Simulation summary

N2H4 + Br → NH2NH + HBr reaction with all species adsorbed on Mo(111); optB88-vdW//rev-vdW-DF2 (remark: the same calculation in rev-vdW-DF2 missed its lab check); barrier height from the separately adsorbed reactants 1.55 eV